Simulation summary

CaCeH<sub>6</sub>Re (No. 216) was studied in r²SCAN, where its valence band effective density of states N<sub>v</sub> at 300 K equals 2.7e+21 per cm³, its ΔE to next VB (same spin) equals 0.98 eV and its energy spacing ΔE between the α- and β-spin valence-band tops equals 0.95 eV. Within r²SCAN, Au5Sb (C2/m) is found to have a smallest gold–gold separation d<sub>min</sub> of 2.91 Å and a shortest Au–Sb bond length of 2.95 Å. Within r²SCAN, Ba2Zr2O5 (Imma) is found to have a B<sub>0</sub> of 121 GPa. Rb2NaU2O7 (Cmcm) was studied in r²SCAN+U shifted to the HSE06 gap, where its energy at which direct absorption first reaches 1 per micrometre equals 4.33 eV, its calculated absorption onset energy minus bandgap equals 1.57 eV, its energy at which direct absorption first reaches 10 per micrometre equals 4.71 eV, its linear absorption coefficient (direct transitions, 589 nm) equals 0.00 per μm and its ideal solar cell efficiency η (thickness L = 0.5 μm, direct absorption) equals 0.6 %. C<sub>16</sub>H<sub>12</sub>Cl<sub>2</sub>O<sub>4</sub> (No. 2) was studied in r²SCAN+rVV10, where its Cl 3p PDOS per atom integrated over occupied states equals 5.1 and its barycentre of the filled part of the Cl 3p band referenced to the valence band edge E<sub>v</sub> equals -2.70 eV. Within r²SCAN, Al<sub>2</sub>AuSr (No. 63) is found to have an Au 5d PDOS per atom integrated over occupied states of 9.6, a band center ε_5d − E<sub>F</sub> of occupied Au states of -5.24 eV, an Al 3p PDOS per atom integrated over occupied states of 2.5 and a band center ε_3p − E<sub>F</sub> of occupied Al states of -2.46 eV. MgNi4O8 (R-3m) was studied in r²SCAN+U, where its magnetic moment equals 0.00 μ_B/atom. AcAl<sub>3</sub>CaO<sub>7</sub> (No. 4) was studied in r²SCAN, where its electron effective mass m* equals 0.45 mₑ. Nb<sub>2</sub>NiS<sub>2</sub>Se<sub>4</sub> (No. 12) was studied in r²SCAN+rVV10, where its shortest Ni–S bond length equals 2.19 Å, its shortest Ni–Se bond length equals 2.32 Å, its shortest Nb–S bond length equals 2.49 Å and its shortest Nb–Se bond length equals 2.60 Å. Al<sub>3</sub>Ge<sub>2</sub>La<sub>3</sub> (No. 63) was studied in r²SCAN, where its free-carrier plasma energy without interband screening equals 2.54 eV, its lowest unscreened intraband plasma energy over electric-field directions equals 2.40 eV, its first (lowest) plasmon energy equals 13.25 eV, its solar absorptance α<sub>s</sub> (opaque) equals 49 %, its daylight transmittance of a 10 nm film equals 28 % and its hyperbolic bandwidth equals 0.00 eV. Within r²SCAN, Ce<sub>2</sub>CoIn<sub>8</sub> (No. 123) is found to have a Ce 5d PDOS per atom integrated over occupied states of 2.6, a band center ε_5d − E<sub>F</sub> of occupied Ce states of -2.26 eV, a Ce 4f PDOS per atom integrated over occupied states of 1.1, a band center ε_4f − E<sub>F</sub> of occupied Ce states of -0.41 eV, a Co 3d PDOS per atom integrated over occupied states of 7.9 and a band center ε_3d − E<sub>F</sub> of occupied Co states of -1.52 eV. Within r²SCAN, AlMn<sub>8</sub>Ti<sub>3</sub> (No. 156) (remark: metallic, and in good metals electrons carry most of the heat) is found to have a Pugh's ratio B/G of 0.91, a longitudinal acoustic velocity of 5.53 km/s, a shear-wave speed c<sub>s</sub> of 3.69 km/s, an average speed of sound of 4.03 km/s, a θ<sub>Debye</sub> of 498 K and a minimal lattice thermal conductivity (k<sub>min</sub>) of 1.2 W/(m·K). Pd<sub>3</sub>Pt<sub>5</sub> (No. 166) was studied in r²SCAN, where its elastic stiffness C11 equals 342 GPa, its elastic stiffness C12 equals 187 GPa, its elastic stiffness C13 equals 178 GPa, its elastic stiffness C33 equals 348 GPa, its elastic stiffness C44 equals 53.5 GPa and its elastic stiffness C14 equals 18.6 GPa. CsYSeS (P63mc) was studied in r²SCAN+rVV10 shifted to the HSE06 gap, where its energy at which direct absorption first reaches 1 per micrometre equals 3.54 eV, its calculated absorption onset energy minus bandgap equals 0.73 eV, its energy at which direct absorption first reaches 10 per micrometre equals 3.71 eV, its linear absorption coefficient (direct transitions, 589 nm) equals 0.00 per μm and its ideal solar cell efficiency η (thickness L = 0.5 μm, direct absorption) equals 0.8 %. Br<sub>8</sub>KSn<sub>2</sub>V (No. 2) was studied in r²SCAN+U+rVV10, where its n-type DOS effective mass equals 16 mₑ, its effective density of states in the conduction band at 300 K equals 1.6e+21 per cm³, its ΔE to next CB (same spin) equals 1.01 eV, its effective mass (holes) equals 5.8 mₑ, its DOS effective mass m*<sub>DOS</sub> (holes) equals 6.2 mₑ and its valence band effective density of states N<sub>v</sub> at 300 K equals 3.9e+20 per cm³. AsKSe<sub>3</sub>Tl (No. 59) was studied in r²SCAN+rVV10, where its K 3p PDOS per atom integrated over occupied states equals 6.0, its band center ε_3p − E<sub>F</sub> of occupied K states equals -13.66 eV, its Tl 6s PDOS per atom integrated over occupied states equals 1.9, its band center ε_6s − E<sub>F</sub> of occupied Tl states equals -4.63 eV, its Tl 6p PDOS per atom integrated over occupied states equals 1.0 and its As 4s PDOS per atom integrated over occupied states equals 1.6. B<sub>2</sub>HfO<sub>6</sub>Sn (No. 148) was studied in r²SCAN, where its Pugh's ratio B/G equals 2.43, its longitudinal acoustic velocity equals 5.61 km/s, its shear-wave speed c<sub>s</sub> equals 2.89 km/s, its average speed of sound equals 3.24 km/s, its θ<sub>Debye</sub> equals 421 K and its minimal lattice thermal conductivity (k<sub>min</sub>) equals 1.2 W/(m·K). Within r²SCAN+rVV10, H<sub>6</sub>ILiSi (No. 1) is found to have an intralayer electron effective mass of 0.67 mₑ, an n-type DOS effective mass of 0.62 mₑ, an effective density of states in the conduction band at 300 K of 1.2e+19 per cm³, an energy separation to the next conduction band of 0.68 eV, an effective mass (holes) of 9.9 mₑ and an intralayer hole effective mass of 15 mₑ. Within r²SCAN, KDN (No. 14) is found to have a formation energy of -0.45 eV per atom. Experiment gives KN3O4 (P21/c) a formation enthalpy of -264.18 kJ/mol. The 119Sn Mössbauer spectrum of F<sub>6</sub>Sn<sub>2</sub>Zn (No. 12) was studied in r²SCAN+rVV10, where its Sn IS vs. CaSnO<sub>3</sub> or SnO<sub>2</sub> equals 3.94 mm/s, its Sn Mössbauer ΔE<sub>Q</sub> equals 1.30 mm/s, its principal EFG component V<sub>zz</sub> at the Sn site equals -15.3 ×10²¹ V/m² and its η of the EFG at Sn equals 0.36. La<sub>4</sub>RuZn (No. 15) was studied in r²SCAN, where its optical absorption per unit volume of a small spherical particle in water between 400 and 700 nm equals 18 μm²/μm³ and its optical absorption per unit volume of a small spherical particle in water between 700 and 1350 nm equals 6.5 μm²/μm³. Within r²SCAN, Co<sub>3</sub>Rh<sub>3</sub>V<sub>2</sub> (No. 47) is found to have a magnetic moment of 0.42 μ_B/atom. Within r²SCAN+rVV10, Cs<sub>2</sub>SSb<sub>2</sub>Sc<sub>2</sub> (No. 139) is found to have a solar absorptance α<sub>s</sub> (opaque) of 68 %, a daylight transmittance of a 10 nm film of 45 %, a hyperbolic bandwidth of 0.00 eV and an interband ε<sub>2</sub> averaged over 800–2500 nm of 4.4. Li4WO5 (P-1) was studied in r²SCAN, where its effective electron mass at 29° to the ab-plane normal equals 2.4 mₑ, its effective mass of electrons at an angle of 22° to the crystallographic a axis equals 3.7 mₑ and its effective mass of electrons at an angle of 28° to the crystallographic b axis equals 5.1 mₑ. Within r²SCAN, Fe5Ge (P-3m1) (remark: metallic, and in good metals electrons carry most of the heat) is found to have a PBEsol Wiedemann-Franz electronic thermal conductivity κ<sub>el</sub> at 300 K of 28 W/(m·K), a Pugh's ratio B/G of 3.61, a longitudinal acoustic velocity of 5.26 km/s, a shear-wave speed c<sub>s</sub> of 2.37 km/s, an average speed of sound of 2.67 km/s, a θ<sub>Debye</sub> of 348 K and a minimal lattice thermal conductivity (k<sub>min</sub>) of 1.1 W/(m·K). Within r²SCAN, Ti3Mn5B2 (P4/mbm) is found to have an orbital-resolved DOS at E<sub>F</sub> for Ti 3d (eV⁻¹ per Ti atom) of 0.42, an orbital-resolved DOS at E<sub>F</sub> for Mn 3d (eV⁻¹ per Mn atom) of 0.50 and an orbital-resolved DOS at E<sub>F</sub> for B 2p (eV⁻¹ per B atom) of 0.084. Within r²SCAN, Pd8GaSi2 (C2/m) is found to have a Pd 4d PDOS per atom integrated over occupied states of 9.3, a band center ε_4d − E<sub>F</sub> of occupied Pd states of -3.14 eV, a Ga 4s PDOS per atom integrated over occupied states of 1.2, a band center ε_4s − E<sub>F</sub> of occupied Ga states of -6.98 eV, a Ga 4p PDOS per atom integrated over occupied states of 2.1 and a band center ε_4p − E<sub>F</sub> of occupied Ga states of -3.39 eV. Within r²SCAN, AgAs<sub>2</sub>Nd (No. 62) is found to have a smallest arsenic–arsenic separation d<sub>min</sub> of 2.58 Å, a shortest Ag–As bond length of 2.76 Å and a shortest Nd–As bond length of 3.03 Å. Within r²SCAN, Pt<sub>2</sub>Ru<sub>3</sub>V<sub>3</sub> (No. 47) is found to have an avg. Bader charge (V) of 1.19 e, an avg. Bader charge (Ru) of -0.37 e and an avg. Bader charge (Pt) of -1.24 e. Within r²SCAN, B<sub>2</sub>W<sub>3</sub> (No. 127) is found to have an ε″ (interband, 0.5 eV) of 82, an ε″ (interband, 0.75 eV) of 94, an ε″ (interband, 1 eV) of 48, an ε″ (interband, 1.25 eV) of 35, an ε″ (interband, 1.5 eV) of 43 and an ε″ (interband, 2 eV) of 23. rock-salt lead monotelluride was studied in r²SCAN, where its r2SCAN band gap before spin-orbit correction equals 1.05 eV. In experiments on PbTe (Fm-3m), the band gap is 0.29 eV (NaCl type, at L). Ag<sub>3</sub>Ni<sub>3</sub>O<sub>8</sub>Pt (No. 12) was studied in r²SCAN+U, where its density of states at the Fermi level equals 0.23 per eV per atom.